Simulation summary

vdW-DF predicts that IrAg2CuAl4 [P3m1] (+1.5% equibiaxial strain in (0001)) has a density of states within about 0.2 eV of the Fermi level of 0.238 states/eV per atom. OFR2 predicts that CaInSn [P63/mmc] (under an applied pressure of 2 GPa) has a density of states within about 0.2 eV of the Fermi level of 0.329 states/eV per atom. r²SCAN+rVV10 predicts that SrNi2Sn2 [I4/mmm] has a density of states within about 0.2 eV of the Fermi level of 0.614 states/eV per atom. AM05 predicts that rock-salt tantalum monocarbide [Fm-3m] has a density of states within about 0.2 eV of the Fermi level of 0.304 states/eV per atom, a mean Fermi velocity of 9.750 10⁵ m/s, a shear modulus (Hill average) of 237.2 GPa, a Young's modulus (Hill average) of 580.6 GPa, an elastic constant C11 of 792.1 GPa and an elastic constant C12 of 129.3 GPa. Experimentally, TaC (Fm-3m) has a shear modulus of 220 GPa (B1, 300 K), a Young's modulus of 550 GPa, a C11 of 550 GPa (B1, single crystal, neutron data) and a C12 of 150 GPa (B1, single crystal, neutron data). BLYP gives Zr2GaSe4 [P2/m] a density of states within about 0.2 eV of the Fermi level of 0.397 states/eV per atom. r²SCAN predicts that Sc5Ni [C2/m] has a density of states within about 0.2 eV of the Fermi level of 1.282 states/eV per atom. TPSS gives Sr2Zn4Ga3Sn [P-4m2] (under an applied pressure of 6 GPa) a density of states within about 0.2 eV of the Fermi level of 0.319 states/eV per atom. LDA predicts that U2Fe2Ga [P4/mbm] has a density of states within about 0.2 eV of the Fermi level of 1.154 states/eV per atom. r²SCAN gives Ti4NiGaN2 [P-6m2] a density of states within about 0.2 eV of the Fermi level of 0.680 states/eV per atom. LDA predicts that Ti2VNi3 [R-3m] (at the lattice parameters of Zr2VNi3) has a density of states within about 0.2 eV of the Fermi level of 1.466 states/eV per atom. r²SCAN gives Ga2Mg5Bi [I4/mmm] (+0.8% biaxial strain in the (001) plane) a density of states within about 0.2 eV of the Fermi level of 0.372 states/eV per atom, an energy relative to the unstrained cell of 0.647 meV/atom and a mean in-plane stress, positive in tension of 0.633 GPa. LDA gives Cs2RbAgF6 [Fm-3m] (remark: doubtful: the average over energy may be far from the value at the Fermi level itself, and can even change the other way) a density of states within about 0.2 eV of the Fermi level of 0.874 states/eV per atom. PBEsol+SOC predicts that NbTa2Fe3 [P4/mmm] has a density of states within about 0.2 eV of the Fermi level of 0.828 states/eV per atom, a largest spin moment on one atom of 1.135 μB and a largest orbital moment on one atom, in size of 0.036 μB. r²SCAN gives Hf4Zr2FeAs2 [Amm2] (-1% [010] uniaxial strain) a density of states within about 0.2 eV of the Fermi level of 0.816 states/eV per atom, an energy relative to the unstrained cell of 1.196 meV/atom and a uniaxial stress, positive in tension of -1.659 GPa. MS-PBEl predicts that ZrTiNi2Au2Al2 [P3m1] has a density of states within about 0.2 eV of the Fermi level of 0.499 states/eV per atom. r²SCAN+D3(BJ) gives W2ReSSe5 [Cm] (-3% biaxial strain in the (001) plane) a density of states within about 0.2 eV of the Fermi level of 0.331 states/eV per atom, an energy relative to the unstrained cell of 20.94 meV/atom and a mean in-plane stress, positive in tension of -6.144 GPa. r²SCAN gives Mg2RhIn [Cmcm] (strained +3.6% in shear between [001] and [010]) a density of states within about 0.2 eV of the Fermi level of 0.405 states/eV per atom, an energy relative to the unstrained cell of 3.092 meV/atom and a shear stress of 1.441 GPa. LDA gives Cu5SnSi [P4/mmm] (-2% [110] uniaxial strain) a density of states within about 0.2 eV of the Fermi level of 0.286 states/eV per atom. HSE06+D3(BJ) predicts that TaTi2Se6 [C2/m] (at the lattice parameters of TaSn2Se6) has a density of states within about 0.2 eV of the Fermi level of 0.204 states/eV per atom, a spin polarisation near the Fermi level of 70.93 % and a largest spin moment on one atom of 0.395 μB. SCAN predicts that WCo2 [Fd-3m] has a density of states within about 0.2 eV of the Fermi level of 1.148 states/eV per atom, a spin polarisation near the Fermi level of -20.51 % and a largest spin moment on one atom of 1.797 μB. HSE06 predicts that Mn4Co3Ni [P4/mmm] has a density of states within about 0.2 eV of the Fermi level of 0.502 states/eV per atom, a spin polarisation near the Fermi level of -58.45 % and a largest spin moment on one atom of 3.656 μB. HSE06 predicts that TaPt6Sn [P4/mmm] has a density of states within about 0.2 eV of the Fermi level of 0.362 states/eV per atom. LDA gives TaMnNi5Rh [Pmmm] (-1.6% [010] uniaxial strain) a density of states within about 0.2 eV of the Fermi level of 0.823 states/eV per atom, a spin polarisation near the Fermi level of 12.86 % and a largest spin moment on one atom of 3.180 μB. PBEsol gives MgLa3S [Pmmm] a density of states within about 0.2 eV of the Fermi level of 0.990 states/eV per atom, a shear modulus (Hill average) of 16.20 GPa, a Young's modulus (Hill average) of 41.50 GPa, a Poisson's ratio (Hill average) of 0.281, a longitudinal speed of sound in a polycrystal of 3.263 km/s and a transverse speed of sound in a polycrystal of 1.802 km/s.